Calculated properties

Crystal & Symmetry & Case & Method & Remark & Result \\
\hline
monoclinic zirconium oxide & - & Fe at an interstitial site, 1 × 10^20 defects per cm^3, each with charge +3 and 3 unpaired electrons, no scattering by free carriers, mean over crystal directions & HSE06 (partly with r2SCAN force constants) + T-matrix and Boltzmann transport & the same calculation in r2SCAN missed its lab check on dopants that give free carriers; the defect's scattering is probably a little low; leaves out scattering by the defect's spin or reorientation; the host's anharmonic force constants fit less well than usual & κ_lat at 300 K with defect-induced IFC changes alone (defect mass set to zero) 8.89 W/(m·K) \\
TiC & Fm-3m & Ca migration by the vacancy mechanism, on Ti's site, paired with a vacancy of Ti & optB86b-vdW on r2SCAN geometries & the same calculation in r2SCAN missed its lab check; an upper bound; a lower path may be missing & Ea for diffusion at constant cv 2.88 eV \\
pristine (001) facet of m-HfO₂ & - & surface Hf atom (bonded to 4 O, and to 2 O of the adsorbate; 0.7 Å below the adsorbate-free surface's top heavy atom) beside reacted hexafluoroacetylacetone (enol) (split into C5HF6O2 (on Hf and O) and H (on O)), θ = 0.95 nm⁻² & PBEsol ΔSCF on r2SCAN+rVV10 geometries & its lab check passed, but had no case like this; the surface is metastable, as it has a lower form; other products may be lower; less sure for a transition metal in a compound & Hf 4f7/2 binding energy shift relative to the substrate peak -0.24 eV \\
elementary step SiH₄* → SiH₃* + H* on the Cl-precovered (8.9 per nm²) Si-terminated IrSi(011) surface, axes b < a < c & - & periodic surface cell of 1.57 square nanometres & harmonic transition-state theory on r2SCAN+rVV10//rev-vdW-DF2 & the same calculation in rev-vdW-DF2 missed its lab check on clean surfaces' barriers; any barrier to entering the layer is left out & log10 γ (reaction probability per gas-phase collision with the surface, no blocking by the layer, 300 °C) -4.1 \\
Si2N2O & Cmc21 & B on Si's site, charge +1, C1 symmetry, local vibrational mode: the 3rd highest of 3, in a phonon gap & r2SCAN meta-GGA & its lab check passed, but had no case like this & harmonic vibrational wavenumber 820 cm⁻¹; harmonic vibrational frequency with the defect's ¹¹B replaced by ¹⁰B 823 cm⁻¹; harmonic LVM frequency for ¹⁵N instead of ¹⁴N at one nitrogen located 1.58 Å from the defect boron 805 cm⁻¹ \\
short-circuited W(110)/HfO₂(001)/W(110) capacitor with a polar Pca2_1 film & - & 8 cation planes thick, bcc W strained to fit the film, abrupt single-domain model, polarization counted from cubic fluorite, with 1 O added for each outermost cation at its top interface, polarized toward the top interface, at the interface that the polarization points away from & r2SCAN+rVV10 & not checked against measurements & vertical distance between the outermost film cations and the electrode's surface plane 2.78 angstrom; buckling Δz of the first electrode plane 0.24 angstrom; σ_Bader (electrode half next to the interface) 3.19 e/nm²; Bader atomic charge averaged over the film's outermost O atoms -1.25 e; maximum vertical offset Δz of the film's O from its outermost cations (positive toward the electrode) 1.47 angstrom \\
GaAl3P4 & P-43m & Ru on Ga's site, an ordered alloy & r2SCAN with HSE06 band edges & - & zero-phonon line energy E_ZPL for capture of an electron by the defect with charge +1 1.18 eV; reorganisation energy λ for electron capture by a centre of charge +1 0.21 eV; average phonon energy ⟨ħω⟩ for electron trapping at a defect of charge +1 38 meV; lower bound on the Huang–Rhys factor S for electron capture in charge state +1 5.4; classical activation energy for non-radiative electron capture by a centre of charge +1 1.13 eV; photoluminescence linewidth at 300 K for recombination of a conduction-band electron with the defect in charge state +1 0.26 eV \\
GeH(OH)₂-SiH₃ + OH⁻ + N(CH₃)₄⁺ reaction (aqueous, Ge-Si cleavage, SiGe cluster model) & - & explicit solvation by 3 extra waters, 1 molar etchant in preassociated form, associative channel & B3LYP-D4/C-PCM & this method missed its lab check; ωB97M-V's barriers for Ge and SiGe are far above those from measured etch rates & Gibbs energy change at 25 °C on going from the structure at the foot of the ωB97M-V barrier to the one at its top 77.8 kJ/mol \\
zinc-blende GaP & F-43m & O on P's site next to interstitial H, charge +2, Cs symmetry, atom: the defect's O, with 1 H and 2 Ga as neighbours & r2SCAN meta-GGA & - & single-atom spring constant k_max along the stiffest direction with all other atoms clamped 47.7 eV/Å²; on-site force constant along the intermediate principal axis (all other atoms fixed) 8.83 eV/Å²; smallest eigenvalue of the on-site force-constant matrix with all other atoms held fixed 4.48 eV/Å² \\
α-quartz SiO2 & P3221 & Al on Si's site next to Sn on Si's site, charge 0, spin 1/2, about C1 symmetry, nucleus: Si with 4 O at 1.60 to 1.62 Å, 4.62 Å from the atom with the most spin & HSE06 hybrid DFT & HSE06, which gave the structure, may spread the hole too far; the isotropic part lacks core polarization & isotropic hyperfine interaction with the ²⁹Si nucleus 0.66 MHz; ²⁹Si anisotropic hyperfine parameter b (with A∥ = a + 2b) -0.11 MHz \\
non-crystalline In–Ga–Zn oxide with [In]:[Ga]:[Zn] = 1:2:1 & - & O atom (bonded to 1 In, 1 Ga and 1 Zn; 3.09 Å from the defect) at interstitial H (charge -1; as H on metal; nearest metals In at 1.7 Å, Ga at 2.5 Å, Ga at 3.1 Å, Ga at 3.1 Å and In at 3.2 Å) & HSE06 on r2SCAN geometries & such values missed their lab check; a learned potential made the glass; usually not the lowest form at this charge & electric quadrupole coupling constant C_Q of the O-17 nucleus -4.55 MHz \\
Ni(CH3N(CH3)CH2CHN(CH3)CH3)Cl2 adsorbed on Ni/Si-terminated NiSi(010) (axes b < a < c) & - & - & RPBE//rev-vdW-DF2 & the same calculation in rev-vdW-DF2 missed its lab check; some starts fell apart, so it may be short-lived; may include a sideways shift of the top layer, which this method favours & energy of formation from Ni(s), CH₄(g), NH₃(g), HCl(g) and H₂(g) 6.60 eV \\
non-crystalline In–Ga–Zn oxide with [In]:[Ga]:[Zn] = 5:1:3 & - & O atom (bonded to 2 In and 2 Zn; 3.40 Å from the defect) at interstitial H (charge -1; as H on metal; nearest metals Zn at 1.7 Å, In at 1.9 Å, Zn at 2.6 Å, In at 3.2 Å and In at 3.3 Å) & r2SCAN meta-GGA & such values missed their lab check; a learned potential made the glass; usually not the lowest form at this charge; includes a lasting rearrangement of the glass & electric quadrupole coupling constant C_Q of the O-17 nucleus -2.24 MHz; EFG tensor asymmetry 0.28 \\
PtSi & Pnma & O at a vacancy of Pt near Pt on Si's site & PBEsol + defect scattering theory & not checked against measurements; the crystal distorts easily, so it may depend on the cell; may depend on the cell's size & direction-averaged residual resistivity per atomic percent in the dilute limit 53.4 μΩ cm per at.%; specific residual resistivity along the a axis (dilute limit) 49.9 μΩ cm per at.%; dρ_0,b/dc (c → 0) 49.1 μΩ cm per at.%; specific residual resistivity along the c axis (dilute limit) 61.2 μΩ cm per at.% \\
non-crystalline In–Ga–Zn oxide with [In]:[Ga]:[Zn] = 2:3:1 & - & O atom (bonded to 2 In and 1 Ga; 3.50 Å from the defect) at an O vacancy holding one H (charge -1; as H on metal; the missing O was bonded to 1 In and 2 Ga; nearest metals Ga at 1.7 Å, In at 1.8 Å, Ga at 2.1 Å, Ga at 3.0 Å and Ga at 3.5 Å) & r2SCAN meta-GGA & not checked against measurements; a learned potential made the glass; the structure isn't a minimum in HSE06; metals trap two of the electrons, and in HSE06 such forms are almost never as stable as charge +1; includes a lasting rearrangement of the glass; without the cell's charged background, about 0.2 eV higher per unit of positive charge; with the core hole its sign may differ & initial-state O 1s binding energy relative to the average for oxygen in the defect-free film -0.12 eV; initial-state O 1s core-level binding energy shift relative to the same atom in the defect-free structure -0.20 eV \\
bare Ir(111) & - & C atom (bonded to H, 2 C and Ru; C-C 1.42 to 1.44 Å, C-Ru 2.24 Å; one of 5 alike) of intact adsorbed RuCp2, coverage 0.98 per nm² & RPBE ΔSCF on r2SCAN+rVV10 geometries & not checked against measurements; partly dissociated, with a bond stretched by over 18%; at best metastable, as a reacted form is lower; a charge-transfer final state, so the main line may lie higher & EB(C 1s) + Φ(adsorbate-free surface) − EB(C 1s, C bonded to H, 2 C and Ru in RuCp2 gas) -0.10 eV \\
lithium fluoride & No. 225 & (111) cleavage, complementary Li- and F-terminated surfaces, initial interplanar distance 1.15 Å at the cleavage plane & r2SCAN meta-GGA & not checked against measurements & ideal cleavage strength (rigid separation) 47.5 GPa; opening displacement at peak traction 1.05 angstrom \\
bare hexagonal La₂O₃(0001) & - & ordered monolayer of the carboxylic acid C13H26O2 (R-COOH → RCOO* + H*, R = dodecyl, H* on a surface anion), grafting density 2.99 molecules/nm², 2 per simulation cell & rev-vdW-DF2 & this kind of calculation missed its lab check; such changes were mostly too negative; includes a rearrangement of the surface & coating-induced vacuum level shift without band bending -0.92 eV \\
amorphous ternary oxide containing indium and zinc in a mole ratio of 5 to 1 & - & In atom (bonded to 5 O; 3.78 Å from the defect) at an O vacancy holding one H (charge +1; as H on metal; the missing O was bonded to 4 In; nearest metals In at 2.0 Å, In at 2.4 Å, In at 2.5 Å, In at 2.7 Å and Zn at 3.1 Å) & r2SCAN meta-GGA & not checked against measurements; a learned potential made the glass; without the cell's charged background, about 0.2 eV higher per unit of positive charge; with the core hole its sign may differ & initial-state In 1s binding energy relative to the average for indium in the defect-free film -0.09 eV; initial-state In 1s core-level binding energy shift relative to the same atom in the defect-free structure 0.06 eV \\
4H-carborundum & - & Cl dopant on a C site paired with a C monovacancy, polytype 4H, defect charge +3, on two C sites with C–Si distances of 1.89 Å (×4) and 1.88–1.90 Å (×4), respectively & r2SCAN meta-GGA & such values missed their lab check; the frozen core may make Si's shifts 10 to 20% too large & defect-induced change in the 2p binding energy of one silicon atom 1.4 Å from the center of the defect (initial-state model, relative to the perfect crystal) 1.38 eV; Si 2p BE(defective) − BE(pristine), initial state only, 2-atom mean for the lower-valued of 2 kinds of site at 2.4 Å from the defect centre 1.61 eV; Si 2p BE shift vs. defect-free bulk in the initial-state approximation (single atom 2.4 Å from the defect centre, higher-valued of 2 environments at this distance) 2.08 eV; initial-state Si 2p ΔBE referenced to the defect-free host (1 atom, distance to defect center 3.4 Å, algebraic minimum over 2 nonequivalent sites at that distance) 0.67 eV; silicon 2p initial-state chemical shift in binding energy, referenced to the perfect lattice and averaged over the 2 atoms in the higher-valued of 2 distinct sets lying 3.4 Å from the centre of the defect 1.90 eV \\
non-crystalline In–Ga–Zn oxide with [In]:[Ga]:[Zn] = 1:3:2 & - & O atom (bonded to 2 Ga and 1 Zn; to 3 Ga and 1 Zn without the defect; 2.42 Å from the defect) at an O vacancy (charge +2; the missing O was bonded to 3 Ga and 1 Zn; nearest metals Ga at 2.1 Å, Ga at 2.3 Å, Ga at 2.3 Å, Zn at 2.4 Å and Ga at 3.0 Å) & LAK on r2SCAN geometries & such values missed their lab check; a learned potential made the glass; the sign means little, as η is near 1 & electric quadrupole coupling constant C_Q of the O-17 nucleus -3.10 MHz \\
tetragonal (P42/nmc) Hf0.5Zr0.5O2 with La on 3.12% of the cation sites and H on 1.56% of the anion sites & - & stress-free, one quasi-random Zr16Hf15LaO63H cell & HSE06 hybrid DFT & not checked against measurements & mean electronic dielectric constant 4.59 \\
clean AlN(10-10) slab & - & reaction Si2H6(g) → SiH3* + SiH3* (dissociative adsorption; SiH3 goes to the N atom and SiH3 to the Al atom) at two bonded surface atoms (bare Al and bare N), computational cell spanning 1.23 nm^2 & HSE06-D3(BJ)//r2SCAN+rVV10 & its k-points omit Γ, so the gap may be too wide & calculated electronic gap of the thin slab model with its surface states prior to the reaction step 4.17 eV; E_HOMO (slab, vs. vacuum, before reaction) -6.33 eV; lowest unoccupied energy level of the starting slab with respect to vacuum -2.16 eV \\
a-Si:H with 10 at.% H (H₁₂Si₁₀₈ model) & - & reaction Si-H + CH3OH → Si-OCH3 + H2 of one molecule with one Si-H bond, for a typical Si–H bond of 1.5 Å, d(Si–H) = 1.50 Å and d(Si–Si) = 2.38, 2.39, 2.41 Å at the attacked Si, departing H coordinated to 1 Si & r2SCAN+rVV10 & this method missed its lab check on reaction energies; a learned potential made the glass; some cells of the glass have a lower form & reaction free energy ΔG (T = 25 °C, p = 1 bar for each gas, byproduct desorbed into the gas) 0.19 eV; reaction free energy ΔG (T = 400 °C, p = 1 bar for each gas, byproduct desorbed into the gas) 0.43 eV; reaction free energy ΔG (T = 900 °C, p = 1 bar for each gas, byproduct desorbed into the gas) 0.69 eV \\
conversion of adsorbed Hf(NH)Br₄ and adsorbed hydrogen into adsorbed Hf(NH)Br₃ and adsorbed HBr on Hf/N-terminated HfN(100) & - & - & harmonic transition-state theory on rev-vdW-DF2 & this method missed its lab check on barriers; a much lower path may exist; the path's real top is probably higher; only an estimate, as no saddle converged; a reactant or product has no intact minimum & log10 of the forward reaction rate per site in s⁻¹ at unit coverages and 200 °C -11.0; log10 of the forward reaction rate per site in s⁻¹ at unit coverages and 300 °C -6.8; log10 of the forward reaction rate per site in s⁻¹ at unit coverages and 400 °C -3.8 \\
WC & P-6m2 & N trapped at a vacancy of C & RPBE on rescaled r2SCAN geometries & not checked against measurements & base-10 logarithm of the number of vacancies per host atom needed to bind half of the nitrogen atoms at 100 °C -96.4; base-10 logarithm of the number of vacancies per host atom needed to bind half of the nitrogen atoms at 400 °C -53.6; base-10 logarithm of the number of vacancies per host atom needed to bind half of the nitrogen atoms at 800 °C -33.8 \\
non-crystalline In–Ga–Zn oxide with [In]:[Ga]:[Zn] = 1:1:4 & - & In atom (bonded to 6 O at 2.13 to 2.34 Å), quenched, defect-free, sample ID 5 & LAK on r2SCAN geometries & such values missed their lab check, which had only other elements; a learned potential made the glass & nuclear quadrupole interaction constant C_Q(¹¹⁵In) -106 MHz \\
diamond cubic Si & Fd-3m & Al on Si's site next to Au on Si's site, charge 0, spin 1, about C3v symmetry, nucleus: Si with 4 Si at 2.34 to 2.36 Å, 3.91 Å from the atom with the most spin, mean of 6 alike & HSE06 hybrid DFT & the ground state is unsure; the isotropic part lacks core polarization & isotropic hyperfine interaction with the ²⁹Si nucleus -3.04 MHz; ²⁹Si anisotropic hyperfine parameter b (with A∥ = a + 2b) -1.97 MHz \\
Zr substituting for Ni at the Σ5 (210)[001] symmetric tilt grain boundary in CsCl-type NiAl & - & areal density of 1 Zr per 0.37 nm² of interface, extension normal to the interface at 0 K, in-plane cell vectors frozen, 88-site bicrystal, minimum width 5.7 Å, interfaces 14 Å apart, strain relative to the Zr-free bicrystal length, tensile stress positive & r2SCAN meta-GGA & not fully relaxed; a rearranged structure's, as it has already given way in part & normal traction at 18% strain 8.2 GPa; normal traction at 21% strain 8.2 GPa; normal traction at 30% strain 8.0 GPa \\
amorphous Ga-Zn oxide (Ga:Zn = 5:1) & - & O atom (bonded to 3 Ga; 2.59 Å from the defect) at interstitial H (charge -1; as H on metal; nearest metals Ga at 1.6 Å, Ga at 1.7 Å, Ga at 2.8 Å, Ga at 3.0 Å and Ga at 3.1 Å) & r2SCAN meta-GGA & not checked against measurements; a learned potential made the glass; usually not the lowest form at this charge; without the cell's charged background, about 0.2 eV higher per unit of positive charge; with the core hole its sign may differ & initial-state O 1s binding energy relative to the average for oxygen in the defect-free film -0.45 eV; initial-state O 1s core-level binding energy shift relative to the same atom in the defect-free structure -0.42 eV \\
wurtzite zinc(II) oxide & - & N dopant on an O site paired with a S dopant on an O site, spin-1/2 center with charge +2 and roughly C1 symmetry & HSE06 hybrid DFT & - & integrated spin density summed over all N sites 0.42 electrons; integrated spin density summed over all O sites 0.12 electrons; integrated spin density summed over all S sites 0.34 electrons; integrated spin density summed over all Zn sites 0.12 electrons \\
O-deficient site (V_O) with added N close to the a-SiO₂/a-InGaZnO₄ interface & - & at a depth of 2.2 Å in amorphous InGaZnO₄ from interface 2 & HSE06 hybrid DFT & one site in one model & net spin polarization N↑ − N↓ in charge state 0 1 Bohr magnetons; d(N–Ga), shortest bond of the N atom, q = 0 1.869 angstrom; IAO charge on the nitrogen atom (q = 0) -1.01 e; Hirshfeld spin moment of the N atom carrying the most spin, charge state 0 0.80 Bohr magnetons \\